Formula & Space group & Functional & Remark & Bulk elastic modulus [GPa] \\
\hline
orthorhombic RuCoCu4Au3 & Imm2, #44 & PET-OMat-S (machine-learned potential) & - & 149 \\
trigonal Pt5Cu7 & P3m1, #156 & PET-OMat-S (machine-learned potential) & - & 181 \\
orthorhombic La3Ni2Ge2 & Immm, #71 & PBEsol & - & 72 \\
tetragonal MnAlSi & P4/nmm, #129 & PBEsol & - & 151 \\
ZrVMoGa4 & I-4m2 & HSE06 & - & 157 \\
orthorhombic ScNi2Pt2Au & Imm2, #44 & PBEsol & - & 200 \\
tetragonal SnPbTi2O6 & I4mm, #107 & MACE-MPA-0 (machine-learned potential) & - & 69 \\
monoclinic Ba3ZnNi2O6 & C2, #5 & r2SCAN & - & 93 \\
orthorhombic Ca3Zn2Cd2 & Immm, #71 & PET-MAD-S 1.6 (machine-learned potential) & - & 35 \\
tetragonal Fe4Ni5 & I4/mmm, #139 & MACE-MPA-0 (machine-learned potential) & - & 181 \\
monoclinic RuRhCr2P4 & Pm, #6 & MACE-MPA-0 (machine-learned potential) & not the ground state & 156 \\
Zr4AlC2Sb & P-6m2 & PET-MAD-S 1.6 (machine-learned potential) & - & 125 \\
monoclinic Ti2Nb2CN3 & C2/m, #12 & PET-OMat-S (machine-learned potential) & - & 262 \\
tetragonal Nb3W4Mo & P4mm, #99 & MACE-MPA-0 (machine-learned potential) & - & 275 \\
PtZn & Pmmn & PBEsol & - & 186 \\
rhombohedral Nb2AuC & R3m, #160 & PET-OMat-S (machine-learned potential) & - & 174 \\
monoclinic Pd3AsSe & C2/m, #12 & PBEsol & - & 97 \\
full-Heusler Ba2AuSb & - & PET-OMat-S (machine-learned potential) & - & 30 \\
monoclinic Al2In4N4SbP & Cm, #8 & MACE-MPA-0 (machine-learned potential) & - & 94 \\
orthorhombic Nb5VIrAu & Pmm2, #25 & r2SCAN & - & 215 \\
monoclinic Ge6Sn3SiC6 & Pm, #6 & PET-OMat-S+D3(BJ) (machine-learned potential) & - & 119 \\
orthorhombic Hf6Co4Cu5Au & Amm2, #38 & PET-OMat-S (machine-learned potential) & - & 140 \\
orthorhombic Zr2IrCo & Cmcm, #63 & PBEsol & - & 179 \\
orthorhombic Cd4SeS3 & Amm2, #38 & MACE-MPA-0 (machine-learned potential) & - & 46 \\